Computed values

Within r2SCAN meta-GGA, NbScSb (I4/mmm) is found to have an ωp of 3.48 eV, a square root of the mean-square Fermi velocity of 4.12 ×10⁵ m/s, a ρ·λ of 17.8 ×10⁻¹⁶ Ω m², an ωp,min of 3.28 eV, a largest intraband plasma frequency of 3.57 eV and a ρ0λ along the best axis of 17.6 ×10⁻¹⁶ Ω m².
CrRh3 (P63/mmc) was studied in r2SCAN meta-GGA, where its ωp equals 4.57 eV, its square root of the mean-square Fermi velocity equals 3.27 ×10⁵ m/s, its ρ·λ equals 8.52 ×10⁻¹⁶ Ω m², its ωp,min equals 3.85 eV, its largest intraband plasma frequency equals 4.89 eV and its ρ0λ along the best axis equals 7.64 ×10⁻¹⁶ Ω m².
Within r2SCAN meta-GGA, AlMgCa (Imma) is found to have an ωp of 5.17 eV, a square root of the mean-square Fermi velocity of 6.78 ×10⁵ m/s, a ρ·λ of 13.3 ×10⁻¹⁶ Ω m², an ωp,min of 4.52 eV, a largest intraband plasma frequency of 6.13 eV and a ρ0λ along the best axis of 10.1 ×10⁻¹⁶ Ω m².
Within r2SCAN meta-GGA, In3Au2Ca (Pmc21) is found to have an ωp of 4.32 eV, a square root of the mean-square Fermi velocity of 7.46 ×10⁵ m/s, a ρ·λ of 20.9 ×10⁻¹⁶ Ω m², an ωp,min of 2.97 eV, a largest intraband plasma frequency of 5.26 eV and a ρ0λ along the best axis of 14.7 ×10⁻¹⁶ Ω m².
LiAgF5 (I-4) was studied in r2SCAN meta-GGA, where its ωp equals 3.07 eV, its square root of the mean-square Fermi velocity equals 8.02 ×10⁵ m/s, its ρ·λ equals 41.6 ×10⁻¹⁶ Ω m², its ωp,min equals 0.06 eV, its largest intraband plasma frequency equals 5.32 eV and its ρ0λ along the best axis equals 13.9 ×10⁻¹⁶ Ω m².
Within r2SCAN meta-GGA, IrLa2Ge3 (Fmmm) is found to have an ωp of 1.79 eV, a square root of the mean-square Fermi velocity of 2.96 ×10⁵ m/s, a ρ·λ of 51.8 ×10⁻¹⁶ Ω m², an ωp,min of 1.74 eV, a largest intraband plasma frequency of 1.88 eV and a ρ0λ along the best axis of 48.4 ×10⁻¹⁶ Ω m².
ZnCu15 (P4/mmm) was studied in r2SCAN meta-GGA, where its ωp equals 8.37 eV, its square root of the mean-square Fermi velocity equals 10.4 ×10⁵ m/s, its ρ·λ equals 7.56 ×10⁻¹⁶ Ω m², its ωp,min equals 8.32 eV, its largest intraband plasma frequency equals 8.48 eV and its ρ0λ along the best axis equals 7.55 ×10⁻¹⁶ Ω m².
Within r2SCAN meta-GGA, Ni8Co2Ge (C2/m) is found to have an ωp of 4.82 eV, a square root of the mean-square Fermi velocity of 3.19 ×10⁵ m/s, a ρ·λ of 9.78 ×10⁻¹⁶ Ω m², an ωp,min of 4.62 eV, a largest intraband plasma frequency of 5.05 eV and a ρ0λ along the best axis of 8.72 ×10⁻¹⁶ Ω m².
Ca4IrZn (C2/c) was studied in r2SCAN meta-GGA, where its ωp equals 2.63 eV, its square root of the mean-square Fermi velocity equals 3.73 ×10⁵ m/s, its ρ·λ equals 28.1 ×10⁻¹⁶ Ω m², its ωp,min equals 2.27 eV, its largest intraband plasma frequency equals 3.22 eV and its ρ0λ along the best axis equals 20.0 ×10⁻¹⁶ Ω m².
Pt4Rh5V4 (I4/m) was studied in r2SCAN meta-GGA, where its ωp equals 3.09 eV, its square root of the mean-square Fermi velocity equals 2.47 ×10⁵ m/s, its ρ·λ equals 14.1 ×10⁻¹⁶ Ω m², its ωp,min equals 2.61 eV, its largest intraband plasma frequency equals 3.87 eV and its ρ0λ along the best axis equals 9.57 ×10⁻¹⁶ Ω m².
Within r2SCAN meta-GGA, ZrAuGaSn (Pmmm) is found to have an ωp of 5.28 eV, a square root of the mean-square Fermi velocity of 7.40 ×10⁵ m/s, a ρ·λ of 14.2 ×10⁻¹⁶ Ω m², an ωp,min of 4.58 eV, a largest intraband plasma frequency of 6.15 eV and a ρ0λ along the best axis of 10.8 ×10⁻¹⁶ Ω m².
CaPd4Ag2 (I4/mmm) was studied in r2SCAN meta-GGA, where its ωp equals 4.15 eV, its square root of the mean-square Fermi velocity equals 6.29 ×10⁵ m/s, its ρ·λ equals 18.7 ×10⁻¹⁶ Ω m², its ωp,min equals 3.87 eV, its largest intraband plasma frequency equals 4.67 eV and its ρ0λ along the best axis equals 14.6 ×10⁻¹⁶ Ω m².
Within r2SCAN meta-GGA, Al5La4Ca (P4/mmm) is found to have an ωp of 2.92 eV, a square root of the mean-square Fermi velocity of 4.05 ×10⁵ m/s, a ρ·λ of 29.7 ×10⁻¹⁶ Ω m², an ωp,min of 2.62 eV, a largest intraband plasma frequency of 3.06 eV and a ρ0λ along the best axis of 26.7 ×10⁻¹⁶ Ω m².
GaZn6Mg (Pmm2) was studied in r2SCAN meta-GGA, where its ωp equals 7.51 eV, its square root of the mean-square Fermi velocity equals 11.8 ×10⁵ m/s, its ρ·λ equals 10.9 ×10⁻¹⁶ Ω m², its ωp,min equals 6.70 eV, its largest intraband plasma frequency equals 8.22 eV and its ρ0λ along the best axis equals 9.40 ×10⁻¹⁶ Ω m².
MoVTi3 (C2/m) was studied in r2SCAN meta-GGA, where its ωp equals 2.32 eV, its square root of the mean-square Fermi velocity equals 1.72 ×10⁵ m/s, its ρ·λ equals 17.7 ×10⁻¹⁶ Ω m², its ωp,min equals 2.10 eV, its largest intraband plasma frequency equals 2.47 eV and its ρ0λ along the best axis equals 16.2 ×10⁻¹⁶ Ω m².
Al2GaZnCa (I4mm) was studied in r2SCAN meta-GGA, where its ωp equals 4.94 eV, its square root of the mean-square Fermi velocity equals 9.90 ×10⁵ m/s, its ρ·λ equals 20.6 ×10⁻¹⁶ Ω m², its ωp,min equals 2.68 eV, its largest intraband plasma frequency equals 5.75 eV and its ρ0λ along the best axis equals 15.4 ×10⁻¹⁶ Ω m².